DFT results

With r²SCAN ΔSCF, we obtain for an oxygen interstitial defect in GaAs (charge 0, atom: Ga with 1 O at 1.83 Å and 3 As at 2.42 to 2.43 Å, 1.8 Å from the defect) (remark: such values missed their lab check, which had only other elements; one k-point can split like atoms by about 0.3 eV) an initial-state part of the Ga 2p shift (relative to the perfect crystal) of -0.40 eV and a final-state (screening) part of the Ga 2p shift (relative to the perfect crystal) of 0.19 eV.

With r²SCAN ΔSCF, we obtain for an oxygen-on-arsenic substitution in CuAu-I ordered In₀.₅Ga₀.₅As [P4̄m2] (In and Ga in alternate (001) planes (the real alloy is mostly random), charge +1, atom: Ga with 1 O at 1.94 Å and 3 As at 2.47 to 2.53 Å, 1.9 Å from the defect) (remark: such values missed their lab check, which had only other elements; one k-point can split like atoms by about 0.3 eV) an initial-state part of the Ga 2p shift (relative to the perfect crystal) of 0.18 eV and a final-state (screening) part of the Ga 2p shift (relative to the perfect crystal) of 0.19 eV.